DFT results

Q: What does PBE give for GaAlGeO5 in Pc?
A: The ΔHf is -2.11 eV atom⁻¹.

Task: estimate the HSE06@PBE result for AlNbN2Br2 in Pm.
Answer: theoretical direct band gap 3.271 eV